Simulation summary

hexagonal dipalladium silicide (space group P-62m), free-standing [0001] NW (diameter 0.45 nm), 4 atoms per repeat, as Pd2Si2, 300 K, current along the wire | r²SCAN (remark: not checked against measurements; partly reconstructed from the ideal cut; gapped, so only thermal carriers conduct and the value is very unsure; another spin state competes) | ballistic conductance 0.0004 G₀ | ballistic conductance per cross-sectional area 0.0002 ×10¹⁵ S/m² | ratio to the bulk's ballistic conductance per area 0.0004 | ratio to the bulk's conductivity (at the same constant relaxation time) 0.0001
cyclo-CCCH2CH2CHCCH2CH adsorbed on Ir(211) | rev-vdW-DF2 | net Bader charge on the adsorbate -0.47 e | work function change on adsorption (one adsorbate per 1.09 nm²) -0.98 eV | highest harmonic wavenumber of the adsorbate 3018 cm-1
m-phase HfO2 (P21/c), Ca dopant at 3.12% of cation sites, O vacancies at 1.56% (charge-compensating) and 1.56% (uncompensated) of O sites, stress-free, one quasi-random Hf31CaO62 cell | r2SCAN+rVV10 | effective coordination number of Ca 5.9 | mean bond length of Ca 2.265 Å | effective coordination number of Hf 6.5 | mean bond length of Hf 2.122 Å | effective coordination number of O 3.4 | mean bond length of O 2.125 Å
hydrogen-passivated Si0.5Ge0.5(100)-2×1 surface (one H on each dimer atom), reacted Br2 (split into Br (on Ge) and Br (on Si)), coverage 0.82 per nm² | r2SCAN on r2SCAN+rVV10 geometries (remark: one random arrangement of the alloy; other products may be lower) | shift of the vacuum level by the adsorbate (relative to the adsorbate-free surface) 0.41 eV
Ru monomer at an A step (square microfacet) on Rh(111) | transition-state theory on PBEsol (remark: the same calculation in r2SCAN+rVV10 missed its lab check on barriers; functionals disagree on its spin; the prefactor is assumed, and may be tenfold off) | rate per path of descending the step by exchange (25 °C) 1.4e+08 s⁻¹ | rate per path of descending the step by exchange (100 °C) 1.1e+09 s⁻¹ | rate per path of descending the step by exchange (250 °C) 1.2e+10 s⁻¹ | rate per path of descending the step by exchange (400 °C) 4.3e+10 s⁻¹
otherwise hydrogen-covered GaN(0001) surface, reaction NH2* + H* → NH3(g) (recombinative desorption) at two neighbouring top atoms (Ga-NH2 and Ga-H), H on three top atoms in four, 1.05 nm² cell | transition-state theory on rev-vdW-DF2//r2SCAN+rVV10 (remark: r2SCAN+rVV10 missed its lab check on barriers; the products lie above the transition state; the surface rearranged as it relaxed) | log10 of the rate constant of crossing the barrier in s⁻¹ (700 °C) 6.6 | log10 of the rate constant of crossing the barrier in s⁻¹ (900 °C) 7.9 | log10 of the rate constant of crossing the barrier in s⁻¹ (1100 °C) 8.7
amorphous InGaZnO4 (cooled at 270 K/ps), O atom (bonded to 1 In, 1 Ga and 1 Zn; 2.66 Å from the defect) at an O vacancy (charge 0; the missing O was bonded to 2 In and 2 Zn; nearest metals Zn at 1.7 Å, In at 1.9 Å, In at 2.1 Å, Zn at 2.6 Å and Zn at 3.2 Å) | r²SCAN (remark: not checked against measurements; a learned potential made the glass; with the core hole its sign may differ) | initial-state O 1s binding-energy shift (relative to its element's mean in the defect-free film) -0.15 eV | initial-state O 1s binding-energy shift (relative to the same atom without the defect) 0.13 eV
Ge–Ge bond cleavage in Ge(SiH3)2(OH)-GeH3 (SiGe cluster model) by H2O in aqueous solution, 3 further explicit waters, in pure water, an alternative to the lowest path found, direct path with no adduct | LC-ωPBE-D3(BJ)/SMD//B3LYP-D4 (remark: this method missed its lab check; the vibrations don't confirm a saddle; ωB97M-V's barriers for Ge and SiGe are far above those from measured etch rates) | Gibbs energy barrier at 25 °C (largest rise from the reactants or any minimum reached first) 158.9 kJ/mol
amorphous SiO2 with 4.1 OH per nm², full inhibitor layer of (dimethylamino)dimethyl(octyl)silane (bound by SiMe2(nOct)(NMe2) + H* → SiC10H23* + C2H7N), 1.45 nm² cell, 2.8 molecules per nm² | optB88-vdW//r2SCAN+rVV10 (remark: r2SCAN+rVV10 missed its lab check on layers' densities and losses; one patch of a glass that a learned potential made; the slab has a lower form) | mean reaction energy per molecule -1.49 eV | reaction energy of putting back the most weakly held molecule -1.68 eV
ZB gallium monoarsenide, chlorine-on-arsenic substitution (ClAs), neutral, Cl relaxed off the site | HSE06 (remark: rough, as an atom is too loosely held to be harmonic) | stretching force constant between Cl and Ga (the 2 nearest Ga among the neighbors of Cl and of its starting site) 1.7 eV/Å² | stretching force constant between Cl and Ga (the 3rd to 4th nearest Ga among the neighbors of Cl and of its starting site) 0.7 eV/Å²
cubic nickel monoaluminide (space group Pm-3m), ledge along [1-10] on the (110)-oriented surface, unreconstructed, one layer high, from the vicinal (2 2 -1) surface with terraces 5.7 Å wide, second lowest-energy edge termination in PBEsol at midway chemical potentials, whose least coordinated atom is Ni with 7 neighbours, with 0.5 fewer Al atoms per period than the crystal and its terraces would have | LDA on rescaled PBEsol geometries (remark: the same calculation in r2SCAN+rVV10 missed its lab check) | step formation energy per period (chemical potentials midway between the pure elements' limits) 991 meV | step formation energy per length (chemical potentials midway between the pure elements' limits) 247.0 meV/Å | step formation energy per period (Ni-rich, at pure Ni's chemical potential) 636 meV | step formation energy per period (Al-rich, at pure Al's chemical potential) 1346 meV
bare Mo(110), Hf atom (bonded to 4 Br, and to 4 Mo of the surface) of intact adsorbed HfBr4, coverage 0.89 per nm² | r2SCAN+rVV10 (remark: partly dissociated, with a bond stretched by over 18%) | shortest bond length Hf-Br 2.60 Å | longest bond length Hf-Br 2.97 Å | shortest bond length Hf-Mo (to the surface) 2.74 Å | longest bond length Hf-Mo (to the surface) 3.08 Å | height above the adsorbate-free surface's top heavy atom 2.2 Å
the first transition state in the aqueous cleavage of the Si-N bond of Si(NH2)3-NH2 (a cluster model of silicon nitride) by HO2⁻ (keeping its O-O bond), 3 further explicit waters, etchant at 1 mol/L, associative path; at this point: Si-O forms | ωB97M-V/SMD//B3LYP-D4 | Si-N Wiberg bond order (bond to the leaving group) 0.82 | intrinsic atomic orbital charge on the central Si 1.71 e | intrinsic atomic orbital charge on the leaving N -1.04 e | Si-O Wiberg bond order (forming bond) 0.17
Si–H bond cleavage in the silicon cluster model SiH(SiH3)2-H by OH⁻ in aqueous solution, 4 further explicit waters, etchant at 1 mol/L, associative path | ωB97M-V/C-PCM//B3LYP-D4 (remark: this method missed its lab check; the change with temperature is unreliable) | log10 of the Eyring rate per bond in s⁻¹ (80 °C, 1 mol/L of etchant) 1.2
the aqueous cleavage of the Ti-O bond of Ti(OH)3-OTi(OH)3 (a cluster model of TiO2) by two HF, 3 further explicit waters, etchant at 1 mol/L, its parts already together, a path on which the metal first binds the new group | r2SCAN-D4/SMD//B3LYP-D4 (remark: this method missed its lab check; the change with temperature is unreliable; the metal has fewer neighbors than in many solids, so may react far more easily than its film; the metal may hold too few waters; ωB97M-V's barriers on metals are below measured ones; forms with a further bridge, which can be much lower, were left out) | log10 of the Eyring rate per bond in s⁻¹ (80 °C, 1 mol/L of preassociated etchant) 6.9
zinc-blende BAs, Cu on B's site | HSE06 | distance from the Cu atom to its nearest neighbour, As (charge -2) 2.19 Å | displacement of the Cu atom from the lattice site (charge -2) 0.01 Å